Al in Fm-3m, cubic, I bound to a monovacancy, vacancies in thermal equilibrium, I2 partial pressure of 1 bar, neglecting compound formation by PBEsol on rescaled r2SCAN geometries (remark: not checked against measurements) -> log10 of the solubility in I atoms per host atom (100 °C) -36.5, log10 of the solubility in I atoms per host atom (400 °C) -22.2, log10 of the solubility in I atoms per host atom (800 °C) -15.5
amorphous Ga-Zn oxide (Ga:Zn = 1:2), O atom (bonded to 4 Zn; 2.85 Å from the defect) at an O vacancy holding one H (charge -1; as H on metal; the missing O was bonded to 1 Ga and 3 Zn; nearest metals Zn at 1.3 Å, Ga at 1.7 Å, Zn at 2.0 Å, Zn at 2.1 Å and Zn at 3.2 Å) by HSE06 on r2SCAN geometries (remark: such values missed their lab check; a learned potential made the glass; it may ionize in a larger cell; metals trap two of the electrons, and in HSE06 such forms are almost never as stable as charge +1) -> quadrupole coupling C_Q of ¹⁷O 5.98 MHz
amorphous In-Ga-Zn-O (In:Ga:Zn = 2:3:1), Ga atom (bonded to 4 O; to 5 O without the defect; 2.40 Å from the defect) at an O vacancy (charge +2; the missing O was bonded to 1 In and 2 Ga; nearest metals Ga at 2.4 Å, In at 2.5 Å, Ga at 3.4 Å, In at 3.4 Å and Ga at 3.4 Å) by HSE06 on r2SCAN geometries (remark: such values missed their lab check; a learned potential made the glass; includes a lasting rearrangement of the glass) -> quadrupole coupling C_Q of ⁷¹Ga 21.4 MHz
β-Si3N4, C–Si defect pair (C_N–Si_N), charge -1, spin 1/2, on the N site with 3 Si at a mean 1.73 Å and the N site with 3 Si at a mean 1.73 Å, about C1 symmetry, nucleus: C with 4 Si at 1.82 to 1.95 Å, part of the defect, 3.37 Å from the atom with the most spin by DD-PBE0 on HSE06 geometries (remark: this charge is never the stable one) -> isotropic ¹³C hyperfine coupling a 79.6 MHz, axial ¹³C hyperfine coupling b (A∥ = a + 2b) 6.21 MHz, net spin on the atom (in its Voronoi cell) 0.084 electrons
a-SiO2 (4.1 OH/nm²), Ru atom (bonded to 2 O of the surface) of the adsorbed product of the step O-H* + O-Ru(C5H5)* → (O)2Ru* + CpH (earlier: RuCp2 binds at O-H and loses Cp as CpH), adsorption density 0.69 nm⁻² by HSE06 ΔSCF on r2SCAN+rVV10 geometries (remark: its lab check passed, but had no case like this; one small patch, and a learned potential made the glass; the surface is metastable, as it has a lower form; its calibration, in a metal, may not carry over; the product may have lower forms; less sure, as electrons probably drifted into a level that the hole pulls down; about the mean of a spin-split line; functionals disagree widely; less sure for a transition metal in a compound) -> core-level Ru 3d5/2 binding energy (from the vacuum level of the adsorbate-free surface, calibrated to one measured line) 289.69 eV
an O vacancy with added 2 H near the interface of Hf0.5Zr0.5O2/SiO2 on Si(001), 0.1 Å into the amorphous Hf0.5Zr0.5O2 from interface 2, the first interface of SiO2 with Hf0.5Zr0.5O2 by hybrid DFT (HSE06) (remark: one site in one model; includes a wider rearrangement of the stack; not checked against measurements) -> binding energy (positive if bound) relative to 2 separate atoms of interstitial H 4.8 Å into the amorphous Hf0.5Zr0.5O2 (Fermi level at the CBM of Si) 0.37 eV
transition state in the aqueous oxidation of the Si-H bond of SiH3-H by H2SO5, 3 further explicit waters, etchant at 1 mol/L, its parts already together, one-step oxidation; at this point: Si-O forms, H-O forms, Si-H breaks, O-O breaks and 2 H transfers by B3LYP-D4/C-PCM -> Si-H distance (bond to the leaving group) 1.596 Å, magnitude of the imaginary frequency 789 cm-1, Si-O distance (forming bond) 2.894 Å, angle between the forming bond and the bond to the leaving group 9 degrees
Hf2Si2O5N2 glass, reaction Si-O + HCl → Si-Cl + H-O of one molecule with one Si-O bond, lowest value found among bonds of this type by r2SCAN+rVV10 (remark: barely checked against measurements; a learned potential made the glass; probably about 0.2 eV too low, to judge by coupled cluster on molecules; the search is unsure in glasses with a metal; the molecule may have easier ways to react; the attacked bond doesn't fully break; a higher saddle may lie on the way) -> transition-state energy (relative to the free gas and the empty glass) 0.52 eV
oxygen vacancy near the SiO2/Si(111) interface, distance to interface 2 = 2.2 Å, in a-SiO2, Si coordination number 2 by hybrid DFT (HSE06) (remark: one site in one model; one charge is only metastable; its rebonding leaves an atom further out short of a bond; this method missed its lab check; includes rebonding) -> mass-weighted displacement ΔQ between the charge states (+2/0) 17.2 amu^½ Å
W(110) with 0.5 ML O in threefold hollows, (2×1), band of the antisymmetric W-O stretch of O bonded to Si and three W (the higher in wavenumber of 2 such; one mode per cell) at the reacting site after the step SiMe3(NMe2) → SiMe3* + NMe2*, A_cell = 1.1 nm² by DFT-PBEsol (remark: not checked against measurements; the product may have lower forms) -> infrared intensity (per cell, field normal to the surface) 0.4 km/mol
cubic Y2O3 in Ia-3, cubic, Ca–N defect pair (Ca_Y–N_O), charge -1, spin 1/2, on the Y site with 6 O at a mean 2.28 Å, about C1 symmetry, nucleus: Y with 5 O at 2.25 to 2.37 Å and 1 N at 2.30 Å, 2.3 Å from the atom with the most spin by PBEsol on HSE06 geometries -> net spin on the atom (in its Voronoi cell) -0.003 electrons
Pb_1 on Cu(100) by DFT-PBEsol (remark: the same calculation in r2SCAN+rVV10 missed its lab check on barriers) -> hopping diffusion barrier in the easiest direction 0.370 eV
galena (PbS) in Fm-3m, cubic, K at the Pb position (K_Pb) by r2SCAN+rVV10 -> distance from the K atom to its nearest neighbour, S (charge -1) 3.05 Å, displacement of the K atom from the lattice site (charge -1) 0.01 Å
the reaction SiH3CH3* → CH3* + SiH3* on Si-terminated NbSi2(10-12) precovered with 13.7 Si per nm², 1.53 nm² cell by harmonic transition-state theory on optB88-vdW//rev-vdW-DF2 (remark: the same calculation in rev-vdW-DF2 missed its lab check on clean surfaces' barriers; the layer has a lower arrangement that the search missed) -> log10 of the forward rate constant in s⁻¹ (200 °C) -6.9, log10 of the forward rate constant in s⁻¹ (300 °C) -3.8, log10 of the forward rate constant in s⁻¹ (400 °C) -1.7, log10 of the reaction probability per collision from the gas (300 °C) -14.8
the reaction MoH2Cp2* → MoHCp2* + H* on Mo(110) precovered with 1.1 (Cp) per nm², 1.75 nm² cell by RPBE//rev-vdW-DF2 (remark: an adsorbate's ring lies on the surface, and has nearly left its metal; it may split as it lands) -> activation barrier from the adsorbed reactant 0.14 eV
cubic SrTiO3 in Pm-3m, cubic, Bi at the Sr position (Bi_Sr), optimal growth conditions for doping, Bi at 0 eV and Sr at -4.97 eV on a chemical-potential scale where the pure elements are 0 by r2SCAN with HSE06 band edges + a hydrogenic model with r2SCAN's band mass (remark: not checked against measurements) -> formation energy with Fermi level at valence band top (charge 0) 1.04 eV
third intermediate in the aqueous cleavage of the Si-N bond of Si(NH2)3-N(CH3)SiH3 (a cluster model of SiCN) by HF with H3O⁺, 3 further explicit waters, etchant at 1 mol/L, its parts already together, associative path; at this point: adduct by ωB97M-V/SMD//B3LYP-D4 -> Si-N Wiberg bond order (bond to the leaving group) 0.78, Si-O Wiberg bond order (new bond) 0.81
4H-SiC(0001) slab whose top Si atoms each carry one OH, ordered monolayer of the silanetriol C6H3F5O3Si (O-H* + R-Si(OH)3 → O-Si(OH)2R* + H2O, R = pentafluorophenyl), grafting density 3.05 molecules/nm², 1 per simulation cell by rev-vdW-DF2 (remark: on the hexagonally stacked one of this polytype's two terraces; the silanes aren't cross-linked) -> mean number of bonds to the surface 1 per molecule, bond length from the molecule's Si to the surface's O 1.63 Å
atomic Cl on mixed-terminated (Ni/Si) NiSi(111) precovered with 8.6 CO species per nm², lateral cell area: 1.16 nm² by optB88-vdW//rev-vdW-DF2 (remark: the same calculation in rev-vdW-DF2 missed its lab check on clean surfaces; the surface itself rearranges; the layer rearranges into a higher form than its reference, and a lower one may exist) -> adsorption energy (negative if bound) -3.41 eV, change in adsorption energy from the clean surface (positive if weaker) 0.41 eV
Co in P63/mmc, hexagonal, (4-1-30) face, unreconstructed stepped surface, (10-10) terraces with closely spaced top two planes, PBEsol minimum-energy edge termination with 7-fold coordinated Co as its least coordinated atom by LDA on rescaled PBEsol geometries (remark: not checked against measurements) -> work function 4.92 eV; vs measured: Co (hcp, P63/mmc): work function = 5 eV
CH3CHCHC(a) → CH3CCHC(a) + H(a) on RuAl(110)-Al/Ru by optB88-vdW//rev-vdW-DF2 (remark: the same calculation in rev-vdW-DF2 missed its lab check) -> activation barrier from the adsorbed reactant 0.73 eV
polar orthorhombic (Pca21) Hf0.5Zr0.5O2 with Be on 3.12% of the cation sites and compensating vacancies on 1.56% of the O sites, polar-phase (111) in-plane lattice, ε∥ = -2%, this phase in its lowest-energy epitaxial orientation, single quasirandom Zr16Hf15BeO63 supercell by r2SCAN+rVV10 (remark: not checked against measurements) -> energy relative to the polar Pca21 film 0.0 meV per formula unit
monoclinic ZrO2 in P21/c, Cl on O's site next to Ta on Zr's site, in its lowest form at each charge by hybrid DFT (HSE06) (remark: not checked against measurements) -> lowest principal value of the elastic dipole (positive if it expands the crystal) (charge -2, Fermi level at the valence band top) -1.1 eV, middle principal value of the elastic dipole (positive if it expands the crystal) (charge -2, Fermi level at the valence band top) 13.4 eV, highest principal value of the elastic dipole (positive if it expands the crystal) (charge -2, Fermi level at the valence band top) 27.7 eV
(11-20)-oriented α-AlF3, top Al atom (originally bonded to 5 F) carrying 3 C2H5 (the surface has 3 F fewer), A = 1.39 nm² per surface cell by r2SCAN+rVV10 (remark: a state may be metastable) -> Bader charge of the Al atom 2.40 e, total Bader charge of the ligands -2.20 e, outward displacement of the Al atom 0.96 Å, length of the Al atom's shortest bond to the surface 1.82 Å, number of the Al atom's remaining bonds to the surface 1